chalcopyrite CdGeAs2, Re dopant on a Ge site (Re_{Ge}), 1 in 8 | PBEsol (remark: doubtful) | total magnetization of the cell: 0.124 μ_B | maximum site-projected spin moment: 0.046 μ_B
Ti6Rb2O13 (C2/m), neutral O-site vacancy (V_{O}) (site 3 of 7), 42-atom cell | r2SCAN+D3(BJ) | total magnetization of the cell: 2 μ_B | maximum site-projected spin moment: 0.347 μ_B
monoclinic ZrO2 (P21/c), Au substituting for Zr, 1 in 8 | WC | total magnetization of the cell: 1 μ_B | maximum site-projected spin moment: 0.318 μ_B
FeSrO2Cl (C2/m), neutral H interstitial defect (H_{i}), 30-atom cell | LDA+U (remark: not the ground state) | total magnetization of the cell: 29 μ_B | maximum site-projected spin moment: 4.210 μ_B
AlVSc2O6 (R3), Ge dopant on an Al site (Ge_{Al}), 1 in 4 | r2SCAN | total magnetization of the cell: 9 μ_B | maximum site-projected spin moment: 1.857 μ_B
Mo3W (Fm-3m), Fe dopant on a Mo site (Fe_{Mo}) (next to 4 Mo and 4 W), 4.17% Fe | optPBE-vdW (remark: doubtful: the moment doesn't fit the electron count, so bands are partly filled on this k-mesh) | total magnetization of the cell: 2.982 μ_B | maximum site-projected spin moment: 2.291 μ_B
sinoite (Si2N2O), Co dopant on a Si site (Co_{Si}), 1 in 16 | MS1 | total magnetization of the cell: 5 μ_B | maximum site-projected spin moment: 3.023 μ_B
Sn2Fe3Ge (P6/mmm), In dopant on a Ge site (In_{Ge}), 1 in 6 | SCAN+rVV10 (remark: not the ground state; doubtful) | total magnetization of the cell: 42.23 μ_B
VTiO4 (Pca2_1), Al dopant on a vanadium site (Al_{V}), 1 in 8 | HSE06 | total magnetization of the cell: 6 μ_B | maximum site-projected spin moment: 0.809 μ_B
AlGaIn6N8 (Cm), neutral In-site vacancy (V_{In}) (site 6 of 6), 32-atom cell | LDA | total magnetization of the cell: 2.908 μ_B | maximum site-projected spin moment: 0.454 μ_B
As2Se5 (Fdd2), I substituting for Se (next to 1 As and 1 Se), 1 in 20 | PBEsol+D3 (remark: doubtful) | total magnetization of the cell: 0.495 μ_B | maximum site-projected spin moment: 0.105 μ_B
Cu2CdGeSe4 (Pmn21), Br substituting for Se (site 3 of 3), 1 in 16 | r2SCAN | total magnetization of the cell: 0.926 μ_B | maximum site-projected spin moment: 0.181 μ_B
InCd2LiTe4 (I-42m), Sn dopant on an In site (Sn_{In}), 1 in 4 | HSE06 (remark: doubtful) | total magnetization of the cell: 0.500 μ_B | maximum site-projected spin moment: 0.082 μ_B
Ga2S2Te (I41md), As substituting for S, 1 in 12 | r2SCAN (remark: doubtful) | total magnetization of the cell: 0.333 μ_B | maximum site-projected spin moment: 0.075 μ_B
AuRb2Cl (R-3m), Se dopant on a Cl site (Se_{Cl}), 1 in 7 | EV93 | total magnetization of the cell: 0.999 μ_B
Ga7Te10 (R32), Ag substituting for Ga (site 1 of 3), 1 in 14 | LDA | total magnetization of the cell: 0.000 μ_B | maximum site-projected spin moment: 0.000 μ_B
MgSe (P4_2/mnm), As dopant on a Se site (As_{Se}), 1 in 16 | optB88-vdW | total magnetization of the cell: 0.997 μ_B | maximum site-projected spin moment: 0.313 μ_B
Cr2S3Se (P3m1), neutral Se vacancy, 24-atom cell | LAK (remark: doubtful: the cells may be in different spin or electronic states, so their differences needn't come from the stated change) | total magnetization of the cell: 6 μ_B
FeMgLiO3 (C2), Mn dopant on a Fe site (Mn_{Fe}), 1 in 8 | r2SCAN+rVV10 | total magnetization of the cell: 1 μ_B | maximum site-projected spin moment: 3.992 μ_B
K2AuCoO4 (Pm), Ni substituting for Co, 1 in 4 | r2SCAN+rVV10 | total magnetization of the cell: 7 μ_B | maximum site-projected spin moment: 1.621 μ_B
CaSeO4 (Cmce), vanadium dopant on a Se site, 1 in 4 | r2SCAN+D3(BJ)-ATM | total magnetization of the cell: 1 μ_B | maximum site-projected spin moment: 0.596 μ_B
InTi3N (Pm-3m), Bi dopant on an In site (Bi_{In}), 1 in 8 | TM (remark: doubtful: the moment doesn't fit the electron count, so bands are partly filled on this k-mesh) | total magnetization of the cell: 4.15 μ_B | maximum site-projected spin moment: 0.353 μ_B
elpasolite NiNaRb2F6, Co dopant on a Ni site (Co_{Ni}), 1 in 4 | HSE06 (remark: doubtful: the run may have ended in a false, metastable or unconverged electronic or spin state) | total magnetization of the cell: 3 μ_B | maximum site-projected spin moment: 0.889 μ_B
Ba2MgMoO6 (Fm-3m), Au substituting for Mg, 1 in 4 | MGGAC (remark: doubtful) | total magnetization of the cell: 1 μ_B | maximum site-projected spin moment: 0.564 μ_B
CoI2O6 (P2_1), N dopant on an O site (N_{O}) (site 1 of 6), 1 in 24 | r2SCAN | total magnetization of the cell: 13 μ_B | maximum site-projected spin moment: 2.787 μ_B
Bi2Se3O10 (C2/c), Ni substituting for Se (3-fold site), 1 in 6 | PBEsol | total magnetization of the cell: 4 μ_B | maximum site-projected spin moment: 1.816 μ_B
α-quartz SiO2 (P3221), Au substituting for Si, 16.7% Au | LDA | total magnetization of the cell: 1 μ_B | maximum site-projected spin moment: 0.192 μ_B
TiHf3S4Se4, Cl dopant on a S site (Cl_{S}) (site 4 of 4) in a sheet, 1 in 12 | PBEsol (remark: doubtful) | total magnetization of the cell: 0.997 μ_B | maximum site-projected spin moment: 0.186 μ_B
Sr2BN2F (Pnma), In dopant on a Sr site (In_{Sr}) (9-fold site), 1 in 16 | r2SCAN+D4 | total magnetization of the cell: 1 μ_B | maximum site-projected spin moment: 0.153 μ_B
Zn2MgS2Te (P3m1), neutral Mg-site vacancy (V_{Mg}), 54-atom cell | r2SCAN+D3(BJ)-ATM (remark: doubtful: the moment doesn't fit the electron count, so bands are partly filled on this k-mesh) | total magnetization of the cell: 0.828 μ_B | maximum site-projected spin moment: 0.067 μ_B
CuK2Br3 (Pnma), neutral Br-site vacancy (V_{Br}) (site 1 of 3), 48-atom cell | optB88-vdW | total magnetization of the cell: 1 μ_B | maximum site-projected spin moment: 0.514 μ_B
Mg3Se2Te (Cc), Sb substituting for Se (site 1 of 2), 1 in 16 | r2SCAN | total magnetization of the cell: 1 μ_B | maximum site-projected spin moment: 0.341 μ_B